Calculated properties

Calculations on an isolated 3.94 nm thick (0001) slab of hexagonal Ti (P6₃/mmc) (17-atomic-layer film with current flowing along [112̄0] at 300 K) with r²SCAN (remark: not checked against measurements; magnetic here, unlike the bulk, perhaps spuriously; functionals differ widely on its moments) yield a width-normalized ballistic conductance of 29.6 G₀/nm, a ballistic conductance normalised to cross-sectional area of 0.582 ×10¹⁵ S/m², a ballistic conductance per unit area relative to bulk of 0.951, a conductivity normalised by its bulk value at the same constant τ of 0.889 and a majority-spin ballistic conductance fraction G_maj/(G_maj + G_min) of 53 %.
Calculations on the band of the antisymmetric Sn-O stretch of O bonded to Mo and three Sn (the higher in wavenumber of 2 such; one mode per cell) at the reacting site after the step MoO2Cl2 → MoO2Cl* + Cl* on uncovered rutile SnO₂(110) slab (slab model with a cell area of 1.3 nm²) with rev-vdW-DF2 (remark: such values missed their lab check in r2SCAN+rVV10; the product may have lower forms; less sure, as it couples to atoms that were held) yield a harmonic frequency ω of 622 cm^-1.
With binary-encounter-Bethe (BEB) theory on Hartree-Fock orbitals with an ωB97M-V threshold, we obtain for gaseous Ti(vinyl)(NMe2)3 (name: tris(dimethylamido)(vinyl)titanium) (remark: not checked against measurements) a maximum total ionisation cross section by electron impact of 31.6 Å² and an electron energy at the ionization cross section maximum of 76 eV.
With RPBE-D3//r2SCAN+rVV10, we obtain for O₂ on cubic (zinc-blende) ZnS(110) precovered with one H₂S per top Zn site, of which one third is dissociated as SH + H (molecularly adsorbed at 0.82 per nm²) (remark: not checked against measurements; at best metastable, as a reacted form is lower in r2SCAN+rVV10) an E_slab+ads − E_slab − E_ads,free of -0.10 eV.
Calculations on a C atom (bonded to 2 H, C and Al, and to Ga of the surface) of intact adsorbed AlEt3 on clean (110)-oriented GaAs surface (θ = 0.74 nm⁻²) with HSE06 ΔSCF on r2SCAN+rVV10 geometries (remark: not checked against measurements; partly dissociated, with a bond stretched by over 18%) yield a C 1s binding energy minus that of C with bonds to 2 H, C and Al in triethylaluminium vapour of -0.32 eV.
Calculations on Ca at the Hf position paired with H in an interstitial position in monoclinic HfO₂ (P2₁/c) (overall spin moment 0 μB when the defect charge is +1, 1 μB when it is 0, metastable arrangement when it is 0) with DD-r2SCAN (remark: one charge is never the lowest (negative U); one vibration describes it poorly; from an extrapolated curve; such values missed their lab check) yield a Huang-Rhys parameter for charge state +1, from the relaxed geometry of charge state 0 of 41.
With HSE06 on r2SCAN geometries, we obtain for an O atom (bonded to 1 In and 3 Zn; 2.93 Å from the defect) at an O vacancy with one H 2.6 Å away (charge -1; as H on metal; the missing O was bonded to 3 In and 1 Zn; the metals nearest to the vacant site are In at 1.8 Å, Zn at 2.3 Å, In at 2.3 Å, In at 2.6 Å and Zn at 2.8 Å) in amorphous 2:1:3 indium-gallium-zinc oxide (remark: such values missed their lab check; a learned potential made the glass; it may ionize in a larger cell; metals trap two of the electrons, and in HSE06 such forms are almost never as stable as charge +1; the sign means little, as η is near 1) a ¹⁷O NMR quadrupolar coupling parameter C_Q of 2.44 MHz.
Calculations on the reaction Te-O + NH3 → Te-NH2 + H-O of one molecule with one Te-O bond in amorphous TeO2 (at one 2.12 Å bond picked for a low product, with the attacked Te bonded to 4 O, and the leaving O to 2 Te at an angle of 141° to the bond) with PBE0-D3(BJ) on r2SCAN+rVV10 geometries (remark: a learned potential made the glass) yield a computed electronic gap of the cell at k = 0 before the gas molecule enters of 4.68 eV, a computed HOMO–LUMO gap of the reactant-complex cell at Γ of 4.44 eV and a computed Eg(Γ) of the product cell of 4.60 eV.
With HSE, we obtain for (V_N + F) near the interface of polar-oriented Al₀.₂₅Ga₀.₇₅N with overlying SiO₂ (1.3 Å inside Al₀.₂₅Ga₀.₇₅N from interface 1, where its (0001) metal face meets SiO₂) (remark: one site in one model; the defect moves or rebonds away from this site) a total spin magnetisation in charge state +2 of 0.00 μB, a d(F–Al), shortest bond of the F atom, q = +2 of 1.843 angstrom and an IAO charge of the F atom, charge state +2 of -0.48 e.
Calculations on a single tin adatom at an A-type step, with its square microfacet, on Ru(0001) with RPBE (remark: the same calculation in r2SCAN+rVV10 missed its lab check on barriers) yield an upper-terrace diffusion barrier (hopping) of 0.118 eV, a ledge diffusion barrier, hopping at the foot of the step of 0.443 eV, a hopping barrier for interlayer transport down the step, measured from the upper-edge site of 0.250 eV, a saddle-point energy for hopping down the step relative to the terrace-diffusion saddle point of 0.332 eV, a step-descent barrier by exchange, from the upper step edge of 0.757 eV and a saddle-point energy for step descent by exchange relative to the terrace-diffusion saddle point of 0.838 eV.
With r2SCAN + T-matrix and Boltzmann transport, we obtain for Ti at the Mg position in cubic MgO (Fm3̄m) (defect charge +1, spin moment 1 μB, 1×10²⁰ defects per cm³, 300 K, BTE-RTA, phonon-electron scattering not included) (remark: this method missed its lab check on dopants that give free carriers; the defect's scattering is probably a little low; leaves out scattering by the defect's spin or reorientation) a phonon frequency at 50% cumulative lattice thermal conductivity of 6.2 THz and a phonon MFP at 50% thermal conductivity accumulation of 37 nm.
With r²SCAN, we obtain for an O atom (bonded to 2 In and 1 Zn; 3.17 Å from the defect) at interstitial H (charge +1; as a hydroxyl; nearest metals In at 2.6 Å, In at 2.7 Å, In at 2.8 Å, Zn at 3.0 Å and In at 3.1 Å) in amorphous indium-zinc oxide (1:1 In:Zn) (remark: not checked against measurements; a learned potential made the glass; without the cell's charged background, about 0.2 eV higher per unit of positive charge; with the core hole its sign may differ) an initial-state chemical shift of the O 1s binding energy from its mean in the defect-free film of -0.14 eV and an initial-state contribution to the O 1s binding energy shift, referenced to the same atom with no defect present of 0.01 eV.
With rev-vdW-DF2, we obtain for adsorbed H₂O on Si/Ti-terminated Ti₅Si₃(0001) (remark: this method missed its lab check on binding energies; the program warned about an electronic state) an adsorption free energy in the harmonic approximation at 200 °C and 10 Pa of 0.19 eV, an adsorption free energy in the harmonic approximation at 300 °C and 10 Pa of 0.40 eV and an adsorption free energy in the harmonic approximation at 400 °C and 10 Pa of 0.61 eV.
Calculations on an O atom (neighbours In at 2.05 Å (which has 5 O), In at 2.09 Å (6 O), In at 2.10 Å (4 O); 2.18 Å from the defect) at an O vacancy (charge +2; the missing O was bonded to 4 In; nearest metals In at 2.2 Å, In at 2.4 Å, In at 2.7 Å, In at 2.8 Å and In at 3.5 Å) in amorphous 10:1:1 indium-gallium-zinc oxide with HSE06 on r2SCAN geometries (remark: such values missed their lab check; a learned potential made the glass) yield a ¹⁷O NMR quadrupolar coupling parameter C_Q of 6.62 MHz and an EFG tensor asymmetry of 0.39.
Calculations on an O atom (bonded to 3 In and 1 Ga at 1.81 to 2.63 Å) in amorphous indium-gallium oxide (2:1 In:Ga) (quenched structure 3, no defects) with r²SCAN (remark: such values missed their lab check; a learned potential made the glass) yield a ¹⁷O NMR quadrupolar coupling parameter C_Q of 3.13 MHz and an EFG tensor asymmetry of 0.52.
Calculations on α-In₂Se₃-type AlGaSSe₂ monolayer, atomic planes Se/Al/S/Ga/Se from bottom to top (relaxed from a polar start, tetrahedral metal below and octahedral metal above) with HSE06 on r2SCAN+rVV10 geometries (remark: not checked against measurements; the polar form has no barrier to reversal; another form is lower than the polar one) yield an Ev(Γ) vs. top-surface vacuum level of -6.832 eV and an EC(M) − E_vac,top of -4.663 eV.